Calculated properties

## hcp Cu [P63/mmc, No. 194]
PBE results
density of electronic states g(E) within roughly 0.2 eV on either side of the Fermi level: 0.322 states/eV per atom
mean carrier speed at the Fermi energy: 10.07 10⁵ m/s

## AgPd2Ge [Fm-3m]
PBE results
density of electronic states g(E) within roughly 0.2 eV on either side of the Fermi level: 0.484 states/eV per atom
mean carrier speed at the Fermi energy: 7.075 10⁵ m/s

## NbP (niobium phosphide) [P63/mmc, No. 194]
r2SCAN results
density of electronic states g(E) within roughly 0.2 eV on either side of the Fermi level: 0.485 states/eV per atom
mean carrier speed at the Fermi energy: 4.528 10⁵ m/s

## Au2MgO4Si [P-3m1, No. 164]
PBE results
density of electronic states g(E) within roughly 0.2 eV on either side of the Fermi level: 0.678 states/eV per atom

## 2H-NbSe2, +1% biaxial strain parallel to (0001)
LDA results
density of electronic states g(E) within roughly 0.2 eV on either side of the Fermi level: 0.931 states/eV per atom

## Sr2TiNbO6 (strontium titanium niobium oxide) [P4/mmm, No. 123], +2.25% biaxial strain parallel to (001)
PBE results
density of electronic states g(E) within roughly 0.2 eV on either side of the Fermi level: 0.220 states/eV per atom
strain energy: 13.51 meV/atom
direction-averaged in-plane stress σip (positive for tension): 7.446 GPa

## Co-Hf-Zr-V compound Co4HfZrV4 [Cmmm, No. 65]
r2SCAN results
density of electronic states g(E) within roughly 0.2 eV on either side of the Fermi level: 0.616 states/eV per atom

## VNbO4 [Cmmm], at 8 GPa
PBE results
density of electronic states g(E) within roughly 0.2 eV on either side of the Fermi level: 0.546 states/eV per atom
spin polarization near the Fermi level: 81.97 %
largest local magnetic moment (spin contribution): 1.431 Bohr magnetons

## Ta-W-Co compound TaWCo6 [P-6m2, No. 187]
RPBE results
density of electronic states g(E) within roughly 0.2 eV on either side of the Fermi level: 0.964 states/eV per atom

## Sr-Al compound SrAl4 [I4/mmm, No. 139]
PBEsol results
density of electronic states g(E) within roughly 0.2 eV on either side of the Fermi level: 0.261 states/eV per atom

## MgCd [P3m1]
MS2 results
remark: doubtful: the k-mesh, or the interpolation on it, may be too coarse
density of electronic states g(E) within roughly 0.2 eV on either side of the Fermi level: 0.378 states/eV per atom

## Hf2TiWN4 (hafnium titanium tungsten nitride) [P2/m, No. 10]
PBEsol results
density of electronic states g(E) within roughly 0.2 eV on either side of the Fermi level: 0.337 states/eV per atom